Calculated properties

| formula | case | functional | remark | A_iso(²⁹Si) [MHz] | ²⁹Si anisotropic hyperfine parameter b (with A∥ = a + 2b) [MHz] |
|---|---|---|---|---|---|
| 4H-SiC | Mg_Si–Ga_Si, 4H polytype, charge -1, spin 1, on the hexagonal site of Si and the quasi-cubic site of Si, about C1 symmetry, nucleus: Si with 4 C at 1.85 to 1.89 Å, 3.76 Å from the atom with the most spin | PBEsol on HSE06 geometries | the ground state is unsure; the isotropic part lacks core polarization | 8.42 | 0.09 |
| Si | Cr_i–Sn_Si, charge +1, spin 5/2, about C2v symmetry, nucleus: Si with 3 Si at 2.32 to 2.39 Å, 1 Cr at 2.51 Å and 1 Sn at 2.61 Å, 2.51 Å from the atom with the most spin, mean of 2 alike | HSE06 | the isotropic part lacks core polarization | 7.62 | 0.79 |